First-principles data

PET-OMat-S (machine-learned potential) run on monoclinic Sn6SSe5 in No. 12 finished: volume per atom = 27.3 Å³ per atom
HISS+SOC run on monoclinic MgBa2B2S6(100) surface in No. 12, 5.0 Å film finished: calculated lowest direct band-gap energy E_dir = 3.642 eV
r2SCAN run on tetragonal intermetallic Ca3Pd2 in No. 127, neutral B interstitial (B_i), 30-atom cell finished: maximum change in position of a host atom = 0.497 Å
r2SCAN run on trigonal niobium vanadium phosphide (NbVP) in No. 157, substitutional Mn impurity at the vanadium site (Mn_V), 1 in 9 finished: a = 6.543 Å, c = 3.341 Å, mean distance between the dopant and its 12 nearest neighbours = 2.694 Å, ΔV/V (per-atom volumes) = -0.774 %